Calculated properties

- niobium tetrachloride (NbCl4) (C2/m): r2SCAN+rVV10 static dielectric constant 7.2
- niobium trisulfide (NbS3) (Pnma): r2SCAN+rVV10 formation energy -0.94 eV per atom
- PdPtSn4 (P4/mmm): DFT (r2SCAN) phonon-limited resistivity at 300 K along the best direction in r2SCAN 11.01 μΩ cm, ratio of the highest to the lowest resistivity by direction in r2SCAN 1.12, phonon-limited resistivity at 77 K by Ziman's formula in r2SCAN 2.46 μΩ cm, rise of the phonon-limited resistivity with temperature at 300 K in r2SCAN 0.34 % per K, Drude lifetime of the electrons at 300 K 11.6 fs, plasma energy in r2SCAN 5.96 eV
- KTlCl2 (P4/mmm): r2SCAN+rVV10 volume 31.3 Å³ per atom
- Cu2CoRhO4 (P2/m): DFT (r2SCAN) density 6.83 g/cm³, energy above competing phases 15 meV/atom, cohesive energy 4.61 eV/atom
- RbInTe2 (I4/mcm): r2SCAN+rVV10 electron effective mass 0.32 electron masses
- Hf2Cu (I4/mcm): r2SCAN+rVV10 density 12.84 g/cm³, energy above competing phases 62 meV/atom, cohesive energy 5.93 eV/atom, states at Fermi level 1.18 per eV per atom
- MgZnP (P-3m1): DFT (r2SCAN) volume 20.4 Å³ per atom
- Pb2(CO3)Cl2 (P4/mbm): hybrid DFT (HSE06) calculated least direct gap 4.31 eV
- antimony tribromide (SbBr3) (R-3): r2SCAN+rVV10 formation energy -0.65 eV per atom; vs experimental value: SbBr3 (phase not stated): formation enthalpy -59.9 kcal/mol (298 K)
- RuB8O6 (P-3): DFT (r2SCAN) volume 11.3 Å³ per atom
- NaTiNi2 (Fm-3m): DFT (r2SCAN) width of the hyperbolic range of photon energy 0.00 eV, chroma C* 7, lightness L* 76, redness a* 0.00, yellowness b* -7, least plasma energy over polarisations 5.34 eV
- silver tantalate (AgTaO3) (R-3c): DFT (r2SCAN) largest coupling of a longitudinal thickness vibration 10.0 %, largest longitudinal piezoelectric strain coefficient 45.5 pC/N, largest longitudinal piezoelectric stress coefficient 11.22 C/m², largest transverse coefficient e31,f of a clamped film 5.37 C/m², largest longitudinal piezoelectric voltage coefficient 11.5 mV m/N, largest harvesting figure e31,f²/ε 8.4 GPa
- YPaIr2Ge4 (Immm): DFT (r2SCAN) spin polarisation of the current, negative for the minority spin 0.0 %, lowest plasma frequency of any direction 1.54 eV, highest plasma frequency of any direction 2.84 eV, resistivity times mean free path 32.9 10⁻¹⁶ Ω m², resistivity times mean free path, along the best axis 21.9 10⁻¹⁶ Ω m², resistivity times mean free path, along the worst axis 54.7 10⁻¹⁶ Ω m²
- ScAl3O6 (P1): hybrid DFT (HSE06) calculated band gap 6.02 eV
- YAl (Pm-3m): DFT (PBEsol) phonon-limited resistivity at 300 K 20.4 μΩ cm
- PtBeSi (F-43m): DFT (r2SCAN) density 8.99 g/cm³, energy above competing phases 61 meV/atom, cohesive energy 5.23 eV/atom, states at Fermi level 0.37 per eV per atom
- CaRh2P2 (I4/mmm), element: Rh: r2SCAN, with a core hole mean Rh 3d5/2 binding energy with a core hole 307.38 eV, range of the Rh 3d5/2 binding energies over the sites 0.00 eV
- Li5AsS4Cl2 (Amm2): DFT (r2SCAN) formation energy -1.31 eV per atom
- TlReO4 (I41/a): GLLB-SC calculated band gap in GLLB-SC 4.08 eV
- AgV2O6 (P-1): r2SCAN+rVV10 density 4.95 g/cm³, cohesive energy 5.37 eV/atom
- SrLa4Ti4O15 (P3c1): DFT (r2SCAN) density 6.05 g/cm³, energy above competing phases 16 meV/atom, cohesive energy 6.88 eV/atom
- actinium oxychloride (AcOCl) (P4/nmm): DFT (PBEsol) magnetic moment 0.00 μB per atom
- InPS4 (I-4): rev-vdW-DF2 density 3.13 g/cm³, energy above competing phases -1 meV/atom; vs experimental value: density 3.16 g/cm³ (tetragonal)
- 3R-zirconium dichloride: r2SCAN, of the electrons alone birefringence 1.463, refractive index 2.946
- Cs2TeSeS (Pnma): r2SCAN+rVV10 magnetic moment 0.00 μB per atom
- GeIBr (Pnma): DFT (r2SCAN) volume 34.5 Å³ per atom
- VSbO5 (Cmcm): DFT (r2SCAN) magnetic moment 0.00 μB per atom
- RuOs2Ir (P-6m2): DFT (r2SCAN) density 20.09 g/cm³, energy above competing phases 23 meV/atom, cohesive energy 7.37 eV/atom, states at Fermi level 0.67 per eV per atom
- LaRhO3 (Pnma): DFT (r2SCAN) magnetic moment 0.00 μB per atom
- Pb3O2F2 (Immm): r2SCAN+rVV10 density 8.81 g/cm³, cohesive energy 4.09 eV/atom
- LaY2Si2 (Cmmm): DFT (r2SCAN) density 4.82 g/cm³, energy above competing phases 139 meV/atom, cohesive energy 4.95 eV/atom, states at Fermi level 0.69 per eV per atom